DFT results

With DFT (r2SCAN), we obtain for tetragonal ZrCo$_2$P$_2$ [I4/mmm] an enthalpy of formation of -0.91 eV/atom.
With hybrid DFT (HSE06), we obtain for rhombohedral CdLi$_4$As$_2$ [R$\bar{3}$m] (remark: doubtful: it includes the strain energy of another functional's geometry) an enthalpy of formation of -0.64 eV/atom.
With DFT (r2SCAN), we obtain for tetragonal MgZrRuRh [P$\bar{4}$2m] an enthalpy of formation of -0.59 eV/atom.
Calculations on trigonal Al$_3$B$_3$N$_4$P$_2$ [P3m1] with DFT-LDA (remark: doubtful: it includes the strain energy of another functional's geometry) yield an enthalpy of formation of -0.76 eV/atom.
With hybrid DFT (HSE06), we obtain for orthorhombic RbAlS$_2$ [Immm] an enthalpy of formation of -1.41 eV/atom.
Calculations on tetragonal Mn$_2$NiSi [I4/mmm] with DFT (PBEsol) yield an enthalpy of formation of -0.36 eV/atom.
Calculations on TaPd2Cu [I4/mmm] with DFT-LDA (remark: doubtful: it includes the strain energy of another functional's geometry) yield an enthalpy of formation of -0.35 eV/atom.
Calculations on monoclinic Co$_3$NiAl$_2$ [Cm] with optB88-vdW (remark: doubtful: it includes the strain energy of another functional's geometry) yield an enthalpy of formation of -0.24 eV/atom.
Calculations on rhombohedral Ti$_4$N$_3$ [R$\bar{3}$m] with PET-MAD-S 1.6 (machine-learned potential) yield an enthalpy of formation of -1.79 eV/atom.
With DFT (PBEsol), we obtain for rhombohedral Sc$_2$InSe [R3m] an enthalpy of formation of -1.01 eV/atom.
Calculations on trigonal Ti$_2$WSi$_3$C$_6$ [P3m1] with DFT (r2SCAN) yield an enthalpy of formation of -0.12 eV/atom.
Calculations on orthorhombic CuAuAgIn [Pmm2] with SOGGA11 yield an enthalpy of formation of -0.07 eV/atom.
Calculations on Mg2VPN4 [Fmm2] with hybrid DFT (HSE06) (remark: doubtful: it includes the strain energy of another functional's geometry) yield an enthalpy of formation of -0.89 eV/atom.
Calculations on monoclinic Ag$_2$ScAlO$_4$ [P2/m] with DFT (r2SCAN) yield an enthalpy of formation of -2.30 eV/atom.
With DFT (PBEsol), we obtain for tetragonal SrNi$_2$Pb$_2$ [I4/mmm] an enthalpy of formation of -0.14 eV/atom.
With hybrid DFT (HSE06), we obtain for tetragonal Ti$_3$Mo$_2$Al [P4/mmm] an enthalpy of formation of -0.23 eV/atom.
Calculations on cubic VMn$_2$ [Fd$\bar{3}$m] with MACE-MPA-0 (machine-learned potential) yield an enthalpy of formation of -0.14 eV/atom.
With SevenNet-0 (machine-learned potential), we obtain for cubic LiCo$_2$Si [Fm$\bar{3}$m] an enthalpy of formation of -0.41 eV/atom.
With DFT (r2SCAN), we obtain for monoclinic Nb$_2$VSiGe$_5$ [C2] an enthalpy of formation of -0.28 eV/atom.
In the lab, K2TiBr6 (phase not stated) shows a formation enthalpy of -1493 kJ/mol. Calculations on tetragonal K$_2$TiBr$_6$ (potassium hexabromotitanate(IV)) [I4/m] with DFT (r2SCAN) yield an enthalpy of formation of -1.80 eV/atom.
With DFT (PBEsol), we obtain for AgAlO2 [Pna21] an enthalpy of formation of -1.92 eV/atom.
With DFT (r2SCAN), we obtain for monoclinic V$_2$MoO$_8$ [C2] an enthalpy of formation of -2.32 eV/atom.
With vdW-DF-cx, we obtain for triclinic C$_{12}$H$_{24}$N$_2$Te$_2$ [P$\bar{1}$] (remark: doubtful: it includes the strain energy of another functional's geometry) an enthalpy of formation of -0.06 eV/atom.
With DFT-LDA, we obtain for tetragonal HfCrIr$_6$ [P4/mmm] an enthalpy of formation of -0.46 eV/atom.